crystal; case; theory; shortest bond length In-C [Å]; longest bond length In-C [Å]; bond length In-N (to the surface) [Å]; height above the adsorbate-free surface's top heavy atom [Å]
NH₂- and NH-covered beta-phase Si₃N₄(10-10) (4.5 and 4.5 per nm², respectively); In atom (bonded to 3 C, and to N of the surface) of intact adsorbed InMe3, coverage 0.76 per nm²; r2SCAN+rVV10; 2.19; 2.21; 2.35; 1.4